DFT results

[HSE06] boron interstitial near the heterointerface of an amorphous Al2O3 film on amorphous InGaZn4O7, z = 1.2 Å into a-InGaZn4O7 (z = 0 at interface 1), nearest bonded atoms 3 O at q = +3 and 3 O at q = +1 (remark: one site in one model; a metastable level; the glass itself may hold the carrier; includes a wider rearrangement of the stack; not converged with the cell's size; its depth differs with its charge; this method missed its lab check; includes rebonding): vertical level above valence band of amorphous InGaZn4O7 (charge +1 to +2) = 1.34 eV, relaxation energy after the vertical transition (charge +1 to +2) = 0.22 eV, mass-weighted displacement ΔQ between the charge states (+2/+1) = 29.6 amu^½ Å
[HSE06] nitrogen on the oxygen site near the interface of a-HfO2 on a-InGaZn4O7, 2.8 Å deep in the a-HfO2 layer measured from interface 2, bonded to 3 Hf and 1 Zn (remark: one site in one model; a metastable level; includes a wider rearrangement of the stack; not converged with the cell's size; this method missed its lab check): vertical level above valence band of amorphous InGaZn4O7 (charge +5 to +4) = 3.29 eV, relaxation energy after the vertical transition (charge +5 to +4) = 1.38 eV, vertical level above valence band of amorphous InGaZn4O7 (charge +4 to +5) = 0.39 eV, relaxation energy after the vertical transition (charge +4 to +5) = 1.52 eV, mass-weighted displacement ΔQ between the charge states (+5/+4) = 5.0 amu^½ Å